Simulation summary

When SiMe2(NMe2)2 adsorbed on hydroxylated wurtzite ZnO(10-10), with 3.0 terminal OH, 3.0 bridging OH and 3.0 H2O per nm² (coverage 0.75 per nm², intact) is calculated with ωB97M-V//r2SCAN+rVV10 (remark: not checked against measurements), the adsorbate binding energy Eb (more negative = stronger binding) is -0.82 eV.
We ran optB86b-vdW on r2SCAN geometries on vacancy-mediated migration of Ni in dimolybdenum carbide (Mo₂C) in Pbcn, #60 (on Mo's site, paired with a vacancy of Mo, axes a < c < b) (remark: not checked against measurements) and found that its vacancy–solute binding energy, positive for attraction is 0.37 eV.
We ran RPBE//rev-vdW-DF2 on the reaction NbBr5(g) + 13/8 Si2H6(g) → NbSi2(s) + 5/4 SiBr4(g) + 39/8 H2(g) (remark: this method missed its lab check, putting depositions too far uphill) and found that its reaction energy without zero-point or thermal corrections is -1.65 eV, its reaction Gibbs energy at 200 °C with all gaseous species at partial pressures of 1 bar is -3.37 eV, its reaction Gibbs energy at 300 °C with all gaseous species at partial pressures of 1 bar is -3.68 eV and its reaction Gibbs energy at 400 °C with all gaseous species at partial pressures of 1 bar is -4.00 eV.
When the reaction Ge2H6(g) → GeH3* + GeH3* (dissociative adsorption) at the two atoms of one dimer (bare Ge and bare Ge) on H-terminated Ge(001)-(2×1) except at the reaction site (2.56 nm² cell) is calculated with RPBE//r2SCAN+rVV10 (remark: r2SCAN+rVV10 missed its lab check on barriers), the forward reaction barrier from the adsorbed state is 0.74 eV, the ETS − E(separated reactants) is 0.98 eV and the maximum uphill energy along the reaction pathway, from any state to any later one is 0.98 eV.
We ran a mean-field microkinetic model on r2SCAN+rVV10//rev-vdW-DF2 (worse than guessing on published processes) on thermal atomic layer deposition of Mo on Mo(110) using Mo((CH₃)₃CN)2(N(CH₃)₂)2 followed by H₂O (doses: 10 Pa for 2 s then 100 Pa for 10 s, with 5 s purges) (remark: this model missed its lab check; the model has no sink for the precursor's carbon, so any that stays limits growth; saturation is unsure, as dense layers rebuild the surface; no growth of Mo, with solid C favoured; that may be false, as this functional puts deposition too far uphill) and found that its net Mo GPC at 100 °C is 0.00 atoms/nm², its net Mo GPC at 200 °C is 0.00 atoms/nm² and its net Mo GPC at 300 °C is 0.00 atoms/nm².
We ran HSE06 hybrid DFT on In-substituted wurtzite Ga₀.₇₅Sc₀.₂₅N (8.33% cation-site substitution) (stress-free, one quasi-random Ga32Sc12In4N48 cell) (remark: not checked against measurements) and found that its unit-cell parameter a is 3.301 Å and its c-axis lattice parameter is 5.247 Å.
We ran rev-vdW-DF2 on an adlayer of atomic Zn on Ir(111) (1.03 nm² cell) and found that its Φ at 1.0 adsorbates per nm² is 5.19 eV, its average net Bader charge on each adsorbate at 1.0 nm^-2 is 0.41 e, its Φ at 15.5 adsorbates per nm² is 4.69 eV, its average net Bader charge on each adsorbate at 15.5 nm^-2 is 0.19 e, its Φ at 18.4 adsorbates per nm² is 4.44 eV and its average net Bader charge on each adsorbate at 18.4 nm^-2 is 0.13 e.
We ran r2SCAN+rVV10 on the reaction Ru(tmm)(CO)3 → Ru(tmm)(CO)2* + CO (Ru(tmm)(CO)3 = tricarbonyl(trimethylenemethane)ruthenium) on amorphous Si₂N₂O surface model with NH₂, OH and NH groups at respective areal densities of 1.7, 3.4 and 3.4 nm⁻² (1.18 nm² cell) (remark: its edge-sharing tetrahedra may be unusually reactive; one patch of a glass that a learned potential made; the slab has a lower form) and found that its interatomic distance across the newly formed Ru–O bond in the relaxed product is 2.25 Å.
We ran DFT-LDA on polar orthorhombic (Pca21) ZrO2 with Ba on 3.12% of the cation sites and compensating vacancies on 1.56% of the O sites ((111) film at +2% biaxial strain, one quasi-random Zr31BaO63 cell, uniform polarization reversal with oxygen crossing the cation planes, through Pbcm) (remark: not checked against measurements) and found that its polarization switching barrier is 142.0 meV per formula unit, its energy offset of the reversed-polarization state from the starting state, without dopant migration is 2.5 meV per formula unit and its Psp (half the switching charge along c) is 67.1 μC/cm2.
We ran transition-state theory on rev-vdW-DF2//r2SCAN+rVV10 on the reaction [C5H7O2]* + Mo(NMe2)4 → NMe2* + [C5H7O2]Mo(NMe2)3* (Mo(NMe2)4 = tetrakis(dimethylamido)molybdenum) at a full inhibitor layer of acetylacetone (enol) (bound by Hacac → C5H7O2* + ½ H2; 2.7 per nm²) on clean W(110) (1.48 nm² cell, gas at 10 Pa) (remark: not checked against measurements; from a constrained structure, not a true saddle; the final products' energy is unknown; with estimated vibrations) and found that its log10(net TOF / s⁻¹) at 150 °C, without competing reactions is -52.0, its log10(net TOF / s⁻¹) at 250 °C, without competing reactions is -43.3 and its log10(net TOF / s⁻¹) at 350 °C, without competing reactions is -37.3.
When the V(O)–B(Si) pair in alpha-quartz silica (charge 0, C1 symmetry, atom: the defect's B, with 3 O as neighbours) is calculated with r2SCAN meta-GGA, the highest single-atom vibrational wavenumber with all other atoms frozen is 1134 cm⁻¹, the ν̃_E (intermediate-stiffness axis, all other atoms fixed) is 1111 cm⁻¹ and the Einstein wavenumber along the softest principal axis (all other atoms fixed) is 576 cm⁻¹.
When a C atom (bonded to 2 H, C and Al; one of 3 alike) of gaseous triethylaluminium (AlEt3) (isolated molecule) is calculated with PBEsol ΔSCF on r2SCAN+rVV10 geometries (remark: its lab check passed, but lacked some of these elements), the C 1s binding energy (referenced to the vacuum level, calibrated to one measured line) is 289.48 eV and the ΔEB(C 1s) relative to C bound to 4 H in CH₄(g) is -1.36 eV.
We ran transition-state theory on r2SCAN+rVV10 on the reaction Cl* + SiH4 → H* + SiH3Cl on Cl/Si₀.₅Ge₀.₅(100)-(2×1) (two Cl per dimer, one on each atom) (1.22 nm² cell, gas at 10 Pa) (remark: this method missed its lab check on sticking probabilities; one random arrangement of the alloy) and found that its log10(net TOF / s⁻¹) at 150 °C, without competing reactions is -13.0, its log10(net TOF / s⁻¹) at 250 °C, without competing reactions is -10.1, its log10(net TOF / s⁻¹) at 350 °C, without competing reactions is -8.2 and its log10(net TOF / s⁻¹) at 450 °C, without competing reactions is -6.7.
We ran r2SCAN meta-GGA on amorphous SiO₂ (densified) containing one interstitial Al atom (charge 0, mean over cells' lowest sites) (remark: not checked against measurements; the glass is a bond-switching model) and found that its solution energy relative to bulk Al is 1.73 eV and its E_sol vs. isolated Al atom is -1.86 eV.
We ran r2SCAN+rVV10 on Sr₂TiO₄ in the Ruddlesden-Popper structure with lanthanum on strontium sites and aluminum on titanium sites (2 La and 2 Al in 4 formula units) (lowest arrangement found, stress-free, space group Pmma) (remark: not checked against measurements) and found that its average La–ligand bond length is 2.579 Å, its shortest nearest-neighbour bond length at La sites is 2.367 Å, its effective number of neighbours coordinating lanthanum is 8.5, its maximum displacement d_max of La from its ideal site is 0.01 Å, its average Sr–ligand bond length is 2.642 Å and its shortest nearest-neighbour bond length at Sr sites is 2.456 Å.
When a surface Si atom (bonded to 3 Si, and to Hf of the adsorbate; 0.1 Å above the adsorbate-free surface's top heavy atom) beside the adsorbed product of the step Si-H* + HfI4 → Si-HfI3* + HI on H-terminated Si(100)-(2×1) (one H per dimer atom) (coverage 0.85 per nm²) is calculated with r2SCAN+rVV10 (remark: the product may have lower forms), the shortest Si-Si bond distance is 2.37 Å, the longest Si–Si bond is 2.43 Å and the distance from surface Si to the bonded Hf atom of the adsorbate is 2.65 Å.